Calculated properties

xenotime-type lutetium(III) phosphate, uniaxial strain ε = +1.5% along [001] by r2SCAN+D4 → energy relative to the unstrained cell 2.536 meV/atom, uniaxial stress, positive in tension 4.701 GPa
SrAuCuSi₂ [I-4m2, no. 119] by PBEsol → volume 18.1 Å³/atom